Computed values

- OH-terminated α-cristobalite SiO2(101) bearing 4.9 single Si–OH groups per square nanometer, C atom (in C9H17HfN2O3; bonded to 2 H, N and O) of the adsorbed product of the step O-Hf(C5H5)(NMe2)2* + O3 → O-Hf(C5H5)(NMe2)(NMeCH2-OOOH)* (earlier: HfCp(NMe2)3 binds at O-H and loses NMe2 as HNMe2), adsorption density 0.61 nm⁻²: r2SCAN+rVV10 (remark: the product may have lower forms) shortest C–H bond length 1.09 Å, length of the longest carbon–hydrogen bond 1.10 Å, internuclear distance of the carbon-nitrogen bond 1.41 Å, internuclear distance of the carbon-oxygen bond 1.47 Å, height h above the top non-H atom of the adsorbate-free slab 2.7 Å